Computed values

Compound; Symmetry; Theory; Atomic volume [Å3/atom]
HfTi₄N; No. 15; r²SCAN; 15.8